Simulation summary

r2SCAN+rVV10 gives the etch step (*Si)GeCl3 + Cl(g) → *Si• + GeCl4(g) (Cl• breaking the last Ge-Si back bond, from the Ge side; once the site has reacted with 2 Cl2) on Si0.5Ge0.5(100)-(2×1) with one Cl per dimer atom (one Ge at the site coordinated before the step to Cl at 2.17, 2.17 and 2.17 Å and Si at 2.52 Å, 1.22 nm² simulation cell) (remark: not checked against measurements; includes the strain of a crowded layer; its electronic state is in doubt; one random arrangement of the alloy; without the halogen atom's spin-orbit coupling) a reaction energy from the separated reactants to the adsorbed products, before desorption of -3.66 eV.
PBEsol gives Os/Rh(110) (single adatom) (remark: the same calculation in r2SCAN+rVV10 missed its lab check on metal adatoms; functionals disagree on its spin) an adsorption energy relative to the free atom (negative = bound) of -7.575 eV.